With r2SCAN, we obtain for orthorhombic Pb₂Pd₂Ca₃ (Pbcm) a density of 6.92 g/cm³, an energy above competing phases of -23 meV/atom, a cohesive energy of 3.60 eV/atom and a states at Fermi level of 0.40 per eV per atom.
With r2SCAN+rVV10, we obtain for monoclinic MoO₂(NO₃)₂ (molybdenyl nitrate) (P2₁/c) a net magnetic moment of 0.00 μB/atom.
Calculations on rhombohedral InGeTe₃ (R3̄) with HSE06 yield a calculated least direct gap of 1.28 eV and a calculated band gap with spin-orbit coupling of 0.95 eV.
Calculations on tetragonal Ga₂Ca₃O₆ (I4/mmm) with r2SCAN yield an elongation of the equilibrium shape of 1.21, a flatness of the equilibrium shape of 1, a share of the equilibrium shape on its main form of face of 62 %, a mean surface energy of the equilibrium shape of 0.94 J/m², a formation energy of a 5 nm particle of -2.582 eV per atom and a sphericity of the equilibrium shape of 0.89.
Calculations on tetragonal Pd₅TiGe (P4/mmm) with r2SCAN yield a formation energy of -0.61 eV/atom.
Calculations on a (110)-oriented tetragonal ordered Zr₁.₅Ti₀.₅Cu surface (P4mm) with r2SCAN yield a surface energy of 1.88 J/m2.
With r2SCAN, we obtain for monoclinic GaZnAgSe₃ (Cc) a formation energy of -0.62 eV/atom.
With r2SCAN, we obtain for Y5Ni2 (C2/c) a bulk modulus of 55 GPa.